Calculated properties

monoclinic HfO2 (P21/c), As on O's site, threefold O site, charge +1, As relaxed off the site, like an interstitial beside a vacancy, no free-carrier scattering, 1e20 defects/cm³, averaged over directions; PBEsol (partly with r²SCAN force constants) + T-matrix and Boltzmann transport (remark: the same calculation in r2SCAN missed its lab check on dopants that give free carriers; the defect's scattering is probably a little low; the host's anharmonic force constants fit less well than usual); relative reduction in κ_ph (300 K) 31 %; Δ(1/κ) at 300 K 35 m K/kW